DFT results

Ge₂O₈TaY [I4̄m2, no. 119] was studied in MACE-MPA-0 (machine-learned potential), where its C44 equals 71.53 GPa, its highest Γ-point phonon frequency of the simulation cell equals 846.5 cm⁻¹, its ν (Hill average) equals 0.321, its polycrystalline longitudinal sound velocity equals 6.848 km s⁻¹, its transverse wave speed cT in a polycrystalline solid equals 3.517 km s⁻¹ and its Debye temperature derived from elastic moduli equals 508.1 K.

A (010)-oriented surface of Al₄AsP₃ [Cm, no. 8] (thickness t = 7.8 Å) was studied in PBE0@PBE, where its theoretical direct band gap equals 2.937 eV.

MgCdSnGeO6 [R3] was studied in GGA-PBEsol, where its C33 equals 262.6 GPa, its C44 equals 83.69 GPa, its highest Γ-point phonon frequency of the simulation cell equals 691.3 cm⁻¹, its mixing enthalpy with respect to R3 Mg₂SnGeO₆ and R3 Cd₂SnGeO₆ equals 10.02 meV atom⁻¹, its ν (Hill average) equals 0.290 and its polycrystalline longitudinal sound velocity equals 6.784 km s⁻¹.

Within GGA-PBEsol, GeSiSn₂ [Cm, no. 8] is found to have a V/N of 22 Å³/atom.

Within GGA-PBE, a (100)-oriented surface of O₄SnTi [I4̄m2, no. 119] (thickness t = 7.8 Å) is found to have an avg. NN distance rNN of 1.929 Å, a height difference between the highest and lowest nuclei in the film of 6.549 Å and a smallest interatomic separation of 1.780 Å.

Within r²SCAN+rVV10, a two-dimensional crystal of HfS₂Se₂Sn [P2/m, no. 10] (layer count 1) is found to have a conduction band minimum below the vacuum level of 6.2 eV.

The (110) surface of chalcopyrite CuInS2 [I-42d] (5.9 Å film) was studied in SevenNet-l3i5+D3(BJ) (machine-learned potential), where its surface energy γ equals 0.6 J/m².

A neutral Al vacancy (next to 6 Al and 6 Ni) in TiNi2Al3 [P-3m1] (24-atom cell) was studied in GGA-PBEsol, where its N(E) within ~0.4 eV of EF equals 0.765 states/eV per atom.